Calculations on a (10-10)-oriented surface of YAH (AlYO3) with DFT-r2SCAN yield a surface energy per unit area of 0.88 J/m².
Calculations on the (001) surface of RuBe2Si (P4/mmm) with DFT-PBEsol yield a surface energy per unit area of 2.03 J/m².
With DFT-r2SCAN, we obtain for the CoFeSi2(10-1) surface (P21, no. 4) an E_vac − E_F of 4.99 eV.
With PBEsol, with HSE06's band energies, we obtain for wurtzite AlSb (P63mc) (carriers: electrons) an electron mobility along the highest-mobility axis (full matrix elements) of 270 cm²/(V s), an in-plane (basal) mobility of electrons in a uniaxial crystal of 270 cm²/(V s), an electron mobility along the c axis of a tetragonal, trigonal or hexagonal crystal of 170 cm²/(V s), a weighted electron mobility μ(m*_DOS/m_e)^(3/2) of 250 cm²/(V s), a momentum relaxation time τ_m of electrons of 40 fs and a thermopower magnitude at an electron density of 10¹⁸ cm⁻³ from the same model of 500 μV K⁻¹.
With r²SCAN+rVV10, we obtain for Ir3Rh2AgSb4Te2Se6 (P3, no. 143) a ΔE_f of -0.44 eV atom⁻¹.
Calculations on Mo2Bi6TeO18 (P1, no. 1) with DFT-r2SCAN yield an incompressibility of 57 GPa.
With DFT-r2SCAN, we obtain for NbScB4 (Immm, no. 71) a ρ(300 K) for 8 nm × 8 nm wire from r2SCAN of 30.0 micro-ohm cm.
Calculations on AlGa2Mg6LiTe9 (Cm, no. 8) (gap: HSE06, wavelength: 589, thickness: 500) with r²SCAN with spin-orbit coupling, by independent particles and with the shift to HSE06's gap, where absorption reaches 1 per μm yield a threshold energy hν for an absorption coefficient of 1 per μm including the spin-orbit interaction of 1.17 eV.
Calculations on NbTi3Hg3AgO12 (R-3, no. 148) with r²SCAN with the gap of HSE06, with independent particles yield a film extinction coefficient at 532 nm of 0.00 and a n (film, λ = 532 nm) of 2.59.
With DFT-HSE06, we obtain for Bi7La9O16Se8 (Amm2, no. 38) a ΔE_f of -2.25 eV atom⁻¹.
With DFT-r2SCAN, we obtain for Ga3CuP2S2 (Pm, no. 6) (temperature: 300, grain: 20) a c-axis lattice thermal conductivity at room temperature from the Boltzmann transport equation with r2SCAN of 12.08 W/m-K.
Calculations on Hf6Sc8ZnN15 (R3m, no. 160) with DFT-r2SCAN yield a cell volume per atom of 11.5 Å3/atom.